First-principles data

* GeTa$_{2}$O$_{7}$ in Cm, monoclinic: r²SCAN+rVV10 net magnetic moment 0.00 μB/atom
* TiO$_{2}$ in Pmmn, orthorhombic: r²SCAN+U+rVV10 net magnetic moment 0.00 μB/atom
* Y$_{2}$GaP$_{3}$ in R3m, rhombohedral: r²SCAN+rVV10 net magnetic moment 0.00 μB/atom
* Ti$_{2}$WO$_{7}$ in P2$_{1}$/c, monoclinic: r²SCAN+rVV10 net magnetic moment 0.00 μB/atom
* BiCoGaO6 in P312: r²SCAN+U+rVV10 net magnetic moment 0.00 μB/atom
* Sr$_{8}$ScAl$_{3}$Ru$_{4}$O$_{24}$ in Pm$\bar{3}$m, cubic: r²SCAN+U net magnetic moment 0.00 μB/atom
* PtTi2O6 in Cmmm: r²SCAN net magnetic moment 0.00 μB/atom
* TiCu$_{3}$Au$_{2}$ in P$\bar{1}$, triclinic: r²SCAN net magnetic moment 0.00 μB/atom
* CuSeO$_{4}$ in Pnma, orthorhombic: r²SCAN+rVV10 net magnetic moment 0.00 μB/atom
* LaTa$_{2}$NbN$_{6}$ in P2$_{1}$/c, monoclinic: r²SCAN+rVV10 net magnetic moment 0.00 μB/atom
* Al$_{2}$GeSb$_{2}$ in P2$_{1}$, monoclinic: r²SCAN+rVV10 net magnetic moment 0.00 μB/atom
* Y$_{2}$CoTi$_{2}$N$_{5}$ in Cm, monoclinic: r²SCAN net magnetic moment 0.00 μB/atom
* LuFeCuGe2 in I-4m2: GGA-PBEsol net magnetic moment 0.00 μB/atom
* Y11VB18O3 in P3m1: r²SCAN net magnetic moment 0.00 μB/atom
* NbWMn4 in P6_3mc: r²SCAN net magnetic moment 0.00 μB/atom
* Mn2NiAs2 in P-4m2: r²SCAN net magnetic moment 0.00 μB/atom
* TlYbZnCl$_{7}$ in P$\bar{1}$, triclinic: r²SCAN (remark: the magnetic order is undecided) net magnetic moment 0.10 μB/atom
* Hf4NiB in P-6: r²SCAN net magnetic moment 0.00 μB/atom
* PbMnO(BO$_{3}$) in Pnma, orthorhombic: r²SCAN+U+rVV10 net magnetic moment 0.57 μB/atom
* AuSbO$_{2}$ in Cmcm, orthorhombic: r²SCAN+rVV10 net magnetic moment 0.00 μB/atom
* NiHf$_{2}$O$_{6}$ in P2$_{1}$2$_{1}$2$_{1}$, orthorhombic: r²SCAN+U net magnetic moment 0.00 μB/atom
* La$_{2}$NbAg in Pmma, orthorhombic: r²SCAN net magnetic moment 0.00 μB/atom
* MoO$_{2}$Cl in Cm, monoclinic: r²SCAN+rVV10 (remark: the magnetic order is undecided) net magnetic moment 0.07 μB/atom
* Al$_{3}$Si in Cmmm, orthorhombic: r²SCAN net magnetic moment 0.00 μB/atom